PBEsol predicts that rhombohedral V3Ti2C5 (space group R-3m, no. 166) has a logarithmic mean energy of the phonons that couple of 32.5 meV, a London penetration depth without defects of 65 nm, a coherence length without defects of 24 nm, a spread of the superconducting gap over the Fermi surface of 71 % and a product of λ and the phonons' mean square energy of 1408 meV².

PBEsol predicts that tetragonal Hg2Au2ThRa5 (space group P4/mmm, no. 123) has a logarithmic mean energy of the phonons that couple of 4.6 meV, a London penetration depth without defects of 78 nm, a coherence length without defects of 309 nm, a spread of the superconducting gap over the Fermi surface of 67 % and a product of λ and the phonons' mean square energy of 21 meV².

r2SCAN predicts that cubic MoNb2Ti (space group F-43m, no. 216) (spin-orbit: if heavy) has a logarithmic mean energy of the phonons that couple of 13.7 meV, a London penetration depth without defects in r2SCAN, with any correction for spin-orbit coupling of 41 nm, a coherence length without defects in r2SCAN, with any correction for spin-orbit coupling of 13 nm, a spread of the superconducting gap over the Fermi surface in r2SCAN, with any correction for spin-orbit coupling of 13 % and a product of λ and the phonons' mean square energy in r2SCAN, with any correction for spin-orbit coupling of 421 meV².

PBEsol predicts that rock-salt scandium monoselenide has a logarithmic mean energy of the phonons that couple of 12.2 meV, a London penetration depth without defects of 45 nm, a coherence length without defects of 59 nm, a spread of the superconducting gap over the Fermi surface of 66 % and a product of λ and the phonons' mean square energy of 211 meV².